zinc-blende GaAs [F-43m], Na on Ga's site, in its lowest form at each charge
functional: DD-r2SCAN
transition level above valence band (-1/-2): 0.51 eV
pressure coefficient of the transition level's height above the valence band (-1/-2): 8 meV/GPa
pressure coefficient of the transition level's depth below the conduction band (-1/-2): 106 meV/GPa

Si–Si bond scission in Si(SiH3)2F-SiH3 (Si cluster model) by aqueous F⁻ in the presence of NH4⁺, reactants plus 3 explicit H2O, preformed etchant complex conc. 1 M, associative mechanism
functional: LC-ωPBE-D3(BJ)/SMD//B3LYP-D4
remark: this method missed its lab check; the change with temperature is unreliable; B3LYP-D4 and ωB97M-V disagree, so the saddle may be misplaced
log10 of the Eyring rate per bond in s⁻¹ (80 °C, 1 mol/L of preassociated etchant): -2.6

4-atom cluster of zinc on an α-cristobalite SiO2(101) slab terminated with 4.9 single silanols nm⁻², unreacted with the surface
functional: rev-vdW-DF2
remark: the same calculation in r2SCAN+rVV10 missed its lab check; the flat form isn't level
energy of the heaped or upright form less the flat-lying form: -0.28 eV

SiC [No. 216], oxygen interstitial at the C-core Lomer edge dislocation, Burgers vector 1/2⟨110⟩, line along ⟨110⟩, glide plane (001), core structure: 5/7 ring, one defect per 12.3 Å of line
functional: dielectric-dependent r2SCAN hybrid on r2SCAN geometries
remark: the same calculation in r2SCAN missed its lab check in Si; the crystal between the cell's cores is strongly sheared
binding energy to the dislocation (positive if they attract, charge 0): 4.27 eV

baddeleyite-type HfO2, La_Hf–Y_Hf center, charge -1, spin 1/2, about C1 symmetry, nucleus: Hf with 7 O at 2.04 to 2.22 Å, 3.0 Å from the atom with the most spin
functional: PBEsol on HSE06 geometries
remark: this charge is never the stable one
net spin on the atom (in its Voronoi cell): -0.004 electrons

Ge(100)-2×1 saturated with one SH and one H per dimer (SH groups aligned on one side of the row), band of the Mo-S stretch of S bonded to Ge and Mo (one mode per cell) at the reacting site after the step S-H* + MoO2Cl2 → S-MoO2Cl* + HCl, slab model with a cell area of 1.3 nm²
functional: r2SCAN+rVV10
remark: not checked against measurements; the product may have lower forms
infrared intensity (per cell, field normal to the surface): 0.6 km/mol

hydroxylated bixbyite Y2O3(111) surface with 3.1 bridging OH groups per nm², Cl atom (in Cl3Hf; bonded to Hf, and to Y of the surface; one of 2 alike) of reacted HfCl4 (split into Cl3Hf (on O and Y) and Cl (on Y)), areal coverage of 0.52 per square nanometer
functional: r2SCAN ΔSCF on r2SCAN+rVV10 geometries
remark: not checked against measurements; other products may be lower
core-level Cl 2p3/2 binding-energy shift (relative to Cl bonded to Hf in gaseous HfCl4): -3.99 eV
initial-state part of the Cl 2p3/2 shift (relative to Cl bonded to Hf in gaseous HfCl4): -2.96 eV
final-state (screening) part of the Cl 2p3/2 shift (relative to Cl bonded to Hf in gaseous HfCl4): -1.03 eV

a-InGaZnO (In:Ga:Zn = 2:1:3), O atom (bonded to 1 In and 3 Zn at 1.93 to 2.12 Å), non-defective cell, melt-quench realization 6
functional: r2SCAN
remark: such values missed their lab check; a learned potential made the glass
quadrupole coupling C_Q of ¹⁷O: 1.07 MHz
field-gradient asymmetry η: 0.88

a bilayer of α-In2Se3-type In2S3 (fourfold side up) on α-In2Se3-type In2S3 (fourfold side down) sliding from AbBcA BaCcB to AbBcA CbAaC stacking, at -2% biaxial strain, sites lettered from the bottom, anions in capitals
functional: LDA
remark: not checked against measurements; a layer's own planes slip at some shifts, so it may keep its form only by symmetry
lattice constant (fixed at the lone layer's with this strain): 3.748 Å
change in the electrostatic potential step (vacuum above minus below): -38.0 mV
switchable 2D polarization (half the magnitude of the change in the vertical dipole per area): 0.168 pC/m
peak interlayer shear stress: 366 MPa

wurtzite AlN, O_N–Zr_Al center, q = -1, point group Cs
functional: PBEsol at r2SCAN's lattice
mean distance from O to 2 Al neighbours (for the defect's O): 1.785 Å

O vacancy with 2 F atoms added near the interface between amorphous HfO2 and monolayer MoS2, 1.1 Å into the a-HfO2 from interface 1
functional: HSE06+D3(BJ)
remark: one site in one model; shallow levels aren't counted
stable charge across the gap of monolayer MoS2: 0.00 e

germanium (space group Fd-3m) with a substitutional sulfur concentration of 1.4×10²¹ atoms/cm³ (3.12 at.%), neutral dopants in a periodic supercell, undoped r2SCAN lattice parameters, without SOC, CBM taken at L
functional: TASK on r2SCAN geometries
remark: not checked against measurements; its carriers are neither clearly free nor bound
energy of the conduction valley at Γ relative to the band edge (undoped host): -0.077 eV
energy of the conduction valley at 0.81 of the way from Γ to X relative to the band edge (undoped host): 0.439 eV